Simulation summary

According to MACE-MPA-0 (machine-learned potential), AuSbO2 (R-3m) ((0001) plane strained biaxially by -3%) has a volume per atom of 17 Å3/atom.
According to DFT-PBEsol, PtTaSi (Pnma) has a volume per atom of 15 Å3/atom.
At the OFR2 level, Pt2PdFe4Mn (Pmmm) shows a DOS within ~0.2 eV of E_F of 0.640 states/eV per atom, an electron spin polarization in an energy window around E_F of -45.54 % and a maximum local spin moment of 3.631 Bohr magnetons.
At the rVV10 level, GaCdCo2Ir2Ti2 (P-4m2) shows an E_f of -0.4 eV/atom.
At the PET-OMat-S (machine-learned potential) level, GaHg2CsTe4 (I222) (remark: without LO-TO splitting) shows an ω_max(Γ) of 195 cm^-1.
According to PET-OMat-S (machine-learned potential), OsCoBa2O6 (P4/mmm) (ordered P4/mmm structure with 67% unlike-atom pairs) has a volume per atom of 14 Å3/atom.
At the DFT (r2SCAN) level, CuGeF6 (P-31c) shows a theoretical band gap of 0.0 eV.
According to HSEsol, In2Al4Sb3As3 (P3m1) (on the lattice of Ga2Al4Sb3As3) has a theoretical band gap of 0.4 eV.
At the SevenNet-l3i5 (machine-learned potential) level, Ag12W (Im-3) (remark: without LO-TO splitting) shows an ω_max(Γ) of 148 cm^-1.
According to LAK, Ta3NbAl12 (Im-3m) has a DOS within ~0.4 eV of E_F of 0.472 states/eV per atom.
According to DFT (r2SCAN), Co7Fe (P-6m2) (remark: without LO-TO splitting) has an ω_max(Γ) of 289 cm^-1.
According to DFT (r2SCAN), Mn2ScB6 (Immm) (spins antiparallel between neighbouring (110) planes) has a DOS within ~0.4 eV of E_F of 0.321 states/eV per atom, a maximum local spin moment of 1.690 Bohr magnetons and an energy difference ΔE with respect to the ferromagnetically initialised state of 11.19 meV per Mn atom.
At the MS1 level, Mn4N (Pm-3m) ((110) plane strained biaxially by +3%) shows a magnetic moment per atom of 2.0 μ_B/atom. Measurements on unstrained Mn4N (Pm-3m) find a saturation moment per atom of 0.2 μB (0 K).
At the PBEsol+SOC level, alpha-O (initial symmetry C2/m) shows a magnetic moment per atom of 1.0 μ_B/atom.
According to hybrid DFT (HSE06), Cs2NaLaF6 (I4/m) (remark: doubtful) has a hole effective mass (harmonic mean over directions) of 6.270 m0.
At the r2SCAN+rVV10 level, Pt2WSSe5 (P3m1) shows a DOS within ~0.2 eV of E_F of 0.137 states/eV per atom.
According to optB86b-vdW, Ge2SnSSe2 (C2) (ordered C2 structure with 50% unlike-atom pairs) (remark: doubtful: it includes the strain energy of another functional's geometry) has an energy relative to the ordered Imm2 structure of -0.894 meV atom⁻¹.
At the HSEsol level, BiNa2Cs (R-3m) shows a theoretical band gap of 0.4 eV.
At the optB88-vdW level, Ga4AlNAs4 (R3m) shows a DOS within ~0.2 eV of E_F of 0.040 states/eV per atom.
At the LAK level, AgIn3P2Se2 (P-4m2) shows a theoretical band gap of 0.8 eV.
According to hybrid DFT (HSE06), In3Al2N2P3 (R3m) (-1% biaxial strain in the (0001) plane) has a theoretical band gap of 0.0 eV.
At the DFT (r2SCAN) level, PbMo3Nb3Ge (R3) (+1% strain applied along the [0001] axis) shows a lattice constant a of 7.245 Å, a length of lattice vector c of 9.012 Å, a ρ of 10.29 g/cm³, a ⟨d_NN⟩ of 2.592 Å, a smallest first-neighbour distance of germanium of 2.846 Å and a distance from Ge to its farthest first-shell neighbor of 2.875 Å.
According to BEEF-vdW, AlMgAg2Sc4 (R-3m) has an E_f of -0.2 eV/atom.
According to r2SCANh, VHfBr6 (P-31m) (up-up-down magnetic order) has a magnetic moment per atom of 0.1 μ_B/atom.